Simulation summary

At the DFT-PBEsol level, the (110) surface of B2 WMo (Pm-3m) (11.1 Å film) shows a mean nearest-neighbour distance of 2.663 angstrom, a distance between the top and bottom atomic planes of the slab of 8.775 angstrom and a shortest interatomic distance of 2.634 angstrom.